{"compound": "In1 Ru3 Y4", "space_group": "P4/mmm, tetragonal", "method": "DFT-PBEsol", "bulk modulus B0 [GPa]": 107}
{"compound": "Bi3 Ga5 In1 P3", "space_group": "P3m1, trigonal", "method": "MACE-MPA-0 (machine-learned potential)", "bulk modulus B0 [GPa]": 42}
{"compound": "B1 Cu2 Ga1 S4", "space_group": "I-4, tetragonal", "method": "DFT-PBEsol", "bulk modulus B0 [GPa]": 105}
{"compound": "Sr2AuO2Br", "space_group": "R-3m", "method": "PET-OMAD-S (machine-learned potential)", "bulk modulus B0 [GPa]": 50}
{"compound": "ordered HgS0.25Se0.75", "space_group": "Cm, monoclinic", "method": "MACE-MPA-0 (machine-learned potential)", "bulk modulus B0 [GPa]": 41}
{"compound": "La2InAl", "space_group": "P4/mmm", "method": "DFT-HSE06", "bulk modulus B0 [GPa]": 53}
{"compound": "PtPdCuSn", "space_group": "I-4m2", "method": "DFT-PBEsol", "bulk modulus B0 [GPa]": 185}
{"compound": "Zr2WMo3", "space_group": "R-3m", "method": "DFT-PBEsol", "bulk modulus B0 [GPa]": 210}
{"compound": "Hg3 S1 Te2", "space_group": "Imm2, orthorhombic", "method": "DFT-PBEsol", "bulk modulus B0 [GPa]": 46}
{"compound": "Al2 As2 Ga1 Sb1", "space_group": "Imm2, orthorhombic", "method": "PET-OMAD-S (machine-learned potential)", "bulk modulus B0 [GPa]": 60}
{"compound": "InPd", "space_group": "Pm-3m", "method": "DFT-PBEsol", "bulk modulus B0 [GPa]": 136}
{"compound": "Ba2RuRhGe2", "space_group": "P-4m2", "method": "DFT-HSE06", "remark": "doubtful: it relaxed to a cell whose proportions differ from the given one's by over 8%", "bulk modulus B0 [GPa]": 24}
{"compound": "Ag4 S1 Se7 Si2 Zn2", "space_group": "P1, triclinic", "method": "DFT-r2SCAN", "bulk modulus B0 [GPa]": 57}
{"compound": "Cd1 Hg3 S1 Te3", "space_group": "Amm2, orthorhombic", "method": "AM05", "bulk modulus B0 [GPa]": 41}
{"compound": "Mo1 Rh1 Ru1 W1", "space_group": "Pmmm, orthorhombic", "method": "DFT-HSE06", "bulk modulus B0 [GPa]": 326}
{"compound": "Ag2 Ga1 S1 Se3 Tl1", "space_group": "P1, triclinic", "method": "PET-OMAD-S (machine-learned potential)", "bulk modulus B0 [GPa]": 53}
{"compound": "TiGeS2Se2", "space_group": "P-3m1", "method": "rVV10", "bulk modulus B0 [GPa]": 39}
{"compound": "Pd7Zn", "space_group": "Fm-3m", "method": "DFT-PBEsol", "bulk modulus B0 [GPa]": 195}
{"compound": "AlGa3S6", "space_group": "P1", "method": "PET-OMat-S+D3(BJ) (machine-learned potential)", "bulk modulus B0 [GPa]": 38}
{"compound": "Cd2 Cl2 F4 In1 Tl1", "space_group": "I4mm, tetragonal", "method": "rVV10", "bulk modulus B0 [GPa]": 38}
{"compound": "In2 La6 N1 O1", "space_group": "Fm-3m, cubic", "method": "PET-OMAD-S (machine-learned potential)", "bulk modulus B0 [GPa]": 65}
{"compound": "ScNbO4", "space_group": "C2/c", "method": "DFT-PBEsol", "bulk modulus B0 [GPa]": 163}
{"compound": "Mg2ZrO4", "space_group": "Pbam", "method": "DFT-PBEsol", "bulk modulus B0 [GPa]": 141}
{"compound": "Al2 N4 Sc1 Y1", "space_group": "P2/m, monoclinic", "method": "DFT-PBEsol", "bulk modulus B0 [GPa]": 214}
{"compound": "Rb2 Se3 Si1", "space_group": "P-1, triclinic", "method": "DFT-PBEsol", "bulk modulus B0 [GPa]": 14}
{"compound": "Cl6 Mg1 Sr1 Tl2", "space_group": "R-3, rhombohedral", "method": "DFT-PBEsol", "bulk modulus B0 [GPa]": 25}
{"compound": "B1 Cl2 O3 Rb1 Zn2", "space_group": "R32, rhombohedral", "method": "SevenNet-0 (machine-learned potential)", "bulk modulus B0 [GPa]": 25}
{"compound": "CaTiNbIr2", "space_group": "I-4m2", "method": "DFT-PBEsol", "bulk modulus B0 [GPa]": 151}
{"compound": "Mn4Fe2Si3Ge3", "space_group": "Imm2", "method": "SevenNet-0 (machine-learned potential)", "bulk modulus B0 [GPa]": 172}
{"compound": "As1 Sc2", "space_group": "P4/nmm, tetragonal", "method": "DFT-PBEsol", "bulk modulus B0 [GPa]": 91}
{"compound": "Ge1 Ni1 Zr1", "space_group": "P63mc, hexagonal", "method": "PET-OMat-S (machine-learned potential)", "bulk modulus B0 [GPa]": 140}
{"compound": "Ag2 Cu1 In1", "space_group": "P4/mmm, tetragonal", "method": "DFT-r2SCAN", "bulk modulus B0 [GPa]": 99}